DFT results

* ordered Sn0.25Si0.75 (Imm2), [001] axis strained uniaxially by -1.6%: PBEsol frequency of the lowest Γ-point optical mode (negative values denote imaginary frequencies) 42.95 cm^-1
* VW3C2N2 (R-3m): HSE06 (remark: doubtful: it includes the strain energy of another functional's geometry) formation energy per atom 0.0 eV atom⁻¹